Calculated properties

Compound	Method	Remark	Result
As14Ge50Se10Te26 glass	r2SCAN+rVV10	a learned potential made the glass	harmonic specific heat at 100 K 0.204 J/g·K; harmonic specific heat at 150 K 0.240 J/g·K; harmonic specific heat at 200 K 0.257 J/g·K; harmonic specific heat at 250 K 0.266 J/g·K; harmonic specific heat at 300 K 0.271 J/g·K; harmonic specific heat at 400 K 0.277 J/g·K
Ti0.56Ta0.44O2.22 glass	r2SCAN+rVV10	a learned potential made the glass	Cahill-Pohl minimum thermal conductivity at 300 K 0.96 W m⁻¹ K⁻¹; high-temperature minimum thermal conductivity (Cahill model) 1.1 W m⁻¹ K⁻¹; longitudinal sound speed c_L 4.93 km s⁻¹; S-wave velocity 2.66 km s⁻¹
amorphous In79Zn11Zr10 oxide	r2SCAN+rVV10	a learned potential made the glass; this method failed its lab check; its conductivities tend to be low	Allen-Feldman thermal conductivity at 600 K 0.921 W m⁻¹ K⁻¹
C0.89H0.11 glass (mass density 2.505 g cm⁻³)	r2SCAN+rVV10	a learned potential made the glass; this method failed its lab check; its conductivities tend to be low	Allen-Feldman thermal conductivity at 100 K 0.453 W m⁻¹ K⁻¹; Allen-Feldman thermal conductivity at 150 K 0.841 W m⁻¹ K⁻¹; Allen-Feldman thermal conductivity at 200 K 1.23 W m⁻¹ K⁻¹; Allen-Feldman thermal conductivity at 250 K 1.58 W m⁻¹ K⁻¹; Allen-Feldman thermal conductivity at 400 K 2.34 W m⁻¹ K⁻¹; Allen-Feldman thermal conductivity at 500 K 2.64 W m⁻¹ K⁻¹